Simulation summary

adsorbate-free Ru(0001), surface Ru atom (bonded to H and 9 Ru; level with the adsorbate-free surface's top heavy atom) beside reacted RuCpEt(CO)2 (split into C8H10ORu (on Ru) and CO (on Ru)), coverage 0.99 per nm² by r²SCAN on r²SCAN+rVV10 geometries (remark: other products may be lower) → ground-state Bader charge of Ru 0.03 e, atoms-in-molecules (AIM) charge on Ru with the core vacancy present and its charge counted -0.25 e